Simulation summary

Within DFT-r2SCAN, Cu substituting for Ni at the Si-terminated NiSi2(111)/N-terminated TiN(111) coincidence interface (site of lowest segregation energy, one solute atom per 0.88 nm², near-coincidence match of 7:12 surface cells, in-plane rotation 10.9°, misfit accommodated by straining TiN -2.8% and -2.8%) (remark: an idealized interface, with no sites tried inside the TiN) is found to have a nearest Si neighbor distance of the Cu solute of 2.18 angstrom, a nearest Ni neighbor distance of the Cu solute of 2.46 angstrom, a Bader partial charge of the Cu impurity atom of -0.41 e and a Voronoi volume VV of solute Cu of 12.4 Å³.